1. SnS in Amm2, #38, Al incorporated on the Sn sublattice (AlSn) (4-fold site), 8.33% Al-doped: r²SCAN+rVV10 D(E) averaged from about 0.4 eV below to about 0.4 eV above EF 0.165 states/eV per atom
2. Ge11Si in R3, neutral Ge vacancy (site 3 of 7), 48-atom cell: HSE06 hybrid DFT theoretical gap between the highest occupied and lowest unoccupied levels 0.000 eV
3. Mg2C in Fm-3m, (111) surface, 12.5 Å film: HSE06 hybrid DFT electron affinity 1.87 eV
4. ZnAu3Y4 in P4/mmm, #123, (110)-oriented surface, 10.1 Å thick layer: HSE06 hybrid DFT (remark: doubtful: it includes the strain energy of another functional's geometry) surface formation energy 1.07 J/m²
5. IrB3 in P63/mmc, #194, neutral Ir vacancy (VIr), 32 atoms per supercell: r2SCAN meta-GGA mean outward relaxation of the nearest neighbours around the defect -0.034 Å, max. displacement of host atoms 0.069 Å
6. NaSr2LaS4 in P2/m, neutral Na-on-La antisite, 32-atom cell, from the pure elements: MACE-MPA-0 (machine-learned potential) formation energy E_f 4.37 eV
7. Zn3CdSe2Te2 in Amm2, #38, Bi incorporated on the Te sublattice (BiTe) (next to 2 Cd and 2 Zn), 1 of 8 replaced: HSE06 hybrid DFT theoretical largest gap near EF 0.471 eV, theoretical gap between the highest occupied and lowest unoccupied levels 0.471 eV, net spin magnetization integrated over the cell 1 μ_B, largest on-site spin moment 0.243 μ_B
8. Mo10Si5P in C2, #5, neutral Mo vacancy (VMo) (15-fold site), relative to the pure elements, supercell of 32 atoms: DFT-LDA (remark: doubtful: it includes the strain energy of another functional's geometry) formation energy E_f 1.84 eV
9. EuFe4Sb12 in Im-3, neutral O interstitial, 34-atom cell, from the pure elements: DFT (PBEsol) (remark: not the ground state) formation energy E_f -1.49 eV
10. SnAgDy in P63mc, #186, (10-10)-oriented surface, 4.1 Å thick layer: DFT (PBEsol) mean nearest-neighbour (NN) spacing 2.861 Å, film thickness (nucleus to nucleus) 2.565 Å, shortest interatomic distance d_min 2.706 Å
11. HgCaI2 in R-3m, #166, (11-20)-oriented surface, 19.7 Å thick layer: N12 (remark: doubtful: it includes the strain energy of another functional's geometry) surface formation energy 0.11 J/m²
12. AgZr4 in I4/mmm, #139, Au incorporated on the Ag sublattice (AuAg), 1 of 5 replaced: r2SCAN meta-GGA D(E) averaged from about 0.4 eV below to about 0.4 eV above EF 0.954 states/eV per atom
13. Cd6SSe5 in P31m, #157, (10-10)-oriented surface, 6.4 Å thick layer: HSE06 hybrid DFT theoretical min. direct gap 2.653 eV
14. MgNiSi in P4/nmm, (100) surface, 5.8 Å film: PBEsol+DMFT highest long-lived on-site d-electron moment in the paramagnetic (PM) phase 0.053 μ_B, largest instantaneous d-electron local moment 0.949 μ_B, ratio of the quasiparticle effective mass to the band mass 1.093
15. Ca4H7F in P-43m: r²SCAN0 absorption edge at α = 10 μm⁻¹ 5.728 eV, optical reflectance for 589 nm light 7.971 %, RI at 589 nm 1.787, Im(ñ) at 589 nm 0.000, RI at 193 nm 2.373, Im(ñ) at 193 nm 1.058
16. Mg4La2IrRh in Amm2, (010) surface, 6.2 Å film: r2SCAN meta-GGA electron work function 3.26 eV